Crystal, Symmetry, Case, Theory, Remark, Substitution energy [eV]
trigonal Zr2N2Te, P-3m1, "Ta dopant on a Zr site, 1 out of 12", DFT (PBEsol), -, 1.71
orthorhombic ZnSiN2, Pna21, "Ag substituting for Zn, 1 in 8", DFT (r2SCAN), -, 3.76
orthorhombic Ag2ClF2, Fddd, "Te dopant on a Cl site, 1 out of 6", hybrid DFT (HSE06), "doubtful: the cells may differ in a second way, such as a distortion that only some of them made, so their differences needn't come from the stated change", 0.40
CsCl-type ruthenium monosilicide, -, "Li dopant on a Si site, 1 out of 16", DFT (PBEsol), doubtful, -0.03
tetragonal TaNb2Mo3, P4/mmm, "Ti dopant on a Nb site, 1 out of 8", DFT (PBEsol), -, 0.10
trigonal Sc6IrTe2, P31m, "Co dopant on an Ir site, 1 out of 6", hybrid DFT (HSE06), doubtful: it includes the strain energy of another functional's geometry, 2.41
Zr3TaS8, R-3m, "Bi substituting for Ta, 1 in 4", r2SCAN+D3(BJ), -, 2.19
TaNb4VC3, P3m1, "Si substituting for C (next to 3 Nb and 3 V), 1 in 12", r2SCAN+rVV10, -, 2.87
Rh3GeBi2, Cm, "Pb substituting for Bi, 1 in 12", PET-OMAD-S (machine-learned potential), -, 0.21
triclinic FeSb2Se4, P-1, "Br dopant on a Se site (site 2 of 4), 1 out of 16", DFT (PBEsol), "not the ground state; doubtful: the cells may differ in a second way, such as a distortion that only some of them made, so their differences needn't come from the stated change", -0.51
hexagonal LaZnIn, P63mc, "Ag dopant on an In site, 1 out of 8", MACE-MPA-0 (machine-learned potential), -, 0.55
Sc4C3, I-43d, "As substituting for C, 1 in 12", DFT (r2SCAN), -, 0.06
NbWS2Te2, -, "Cl dopant on a S site (next to 2 Nb and 1 W) in a sheet, 1 out of 12", DFT (r2SCAN), "doubtful: the cells may differ in a second way, such as a distortion that only some of them made, so their differences needn't come from the stated change", -0.19
β-strontium orthosilicate, P21/c, "Ge dopant on an O site (site 3 of 4), 1 out of 16", rMS-RPBEl, doubtful: the cell isn't fully relaxed, 7.80
cubic Cr3Ir, Pm-3n, "Sn dopant on an Ir site, 1 out of 8", hybrid DFT (HSE06), -, 1.01
orthorhombic perovskite calcium titanate, -, "Mg dopant on a Ca site, 1 out of 8", optB88-vdW, doubtful: it includes the strain energy of another functional's geometry, 1.90
orthorhombic lanthanum tantalate, -, "Cu dopant on a Ta site, 1 out of 4", hybrid DFT (HSE06), -, 13.64
Zr2S3, R-3, "Hf substituting for Zr (site 2 of 3), 1 in 16", PET-MAD-S 1.6 (machine-learned potential), -, 0.19
MgPtSn, P-62m, "Al substituting for Pt (next to 3 Mg and 6 Sn), 1 in 9", PET-OMat-S (machine-learned potential), -, 2.11
trigonal Cd2Zn6S5Te3, P3m1, "Al dopant on a Zn site (site 5 of 6), 1 out of 18", BEEF-vdW, doubtful: it includes the strain energy of another functional's geometry, 0.59
tetragonal CaPdBN, P4/nmm, "Sr dopant on a Ca site, 1 out of 16", WC, doubtful: it includes the strain energy of another functional's geometry, 0.25
tetragonal Hf4NiAl, I422, "Ge dopant on an Al site, 1 out of 4", PET-OMat-S (machine-learned potential), -, -1.15
Ti2AlC MAX phase, P63/mmc, "W substituting for Al, 1 in 8", r2SCAN+D3(BJ)-ATM, -, 2.53
Sb4STe5, -, "P dopant on a Te site (site 3 of 3) in a sheet, 1 out of 10", MACE-MPA-0 (machine-learned potential), -, 1.12
monoclinic MgZn2S3, Cm, "Cd dopant on a Zn site, 1 out of 10", DFT-LDA, doubtful: it includes the strain energy of another functional's geometry, 0.50
monazite-type calcium selenate, P21/c, "N dopant on an O site (site 4 of 4), 1 out of 16", SevenNet-0 (machine-learned potential), -, 4.42
monoclinic CdAt3, C2, "I dopant on an At site (site 1 of 4), 1 out of 24", PET-MAD-S 1.6+D3(BJ) (machine-learned potential), doubtful: it relaxed to a cell whose proportions differ from the given one's by over 8%, -0.33
tetragonal CoPt2Ni2, I4mm, "Pb dopant on a Pt site (next to 4 Co, 4 Ni and 4 Pt), 1 out of 10", MACE-MPA-0 (machine-learned potential), -, 1.24
hcp cobalt, -, "substitutional Zr, 1 out of 36", DFT (PBEsol), -, 0.18
Y5Ge2O12, C2/m, "S substituting for O (site 3 of 4), 1 in 24", SevenNet-l3i5 (machine-learned potential), -, 1.96
La2RuN3, Immm, "O substituting for N (next to 2 Ru), 1 in 15", DFT (PBEsol), -, -2.80
ZrSnTeS3, -, "Bi dopant on a S site (site 1 of 3) in a sheet, 1 out of 18", hybrid DFT (HSE06), doubtful: it includes the strain energy of another functional's geometry, 2.15